Calculated properties

We ran RPBE on r2SCAN+rVV10 geometries on the short-circuited W(110)/Pca2_1-Hf₀.₅Zr₀.₅O₂(001)/W(110) heterostructure (8 cation planes thick, ordered alloy, bcc W strained to fit the film, abrupt single-domain model, polarization counted from cubic fluorite, with Mg in place of all the outermost cations and 1 O removed for each outermost cation at its top interface, polarized away from the top interface) (remark: not checked against measurements; the film became distorted at an interface) and found that its change in the top electron barrier on going from the stoichiometric to the off-stoichiometric interface is 1.12 eV.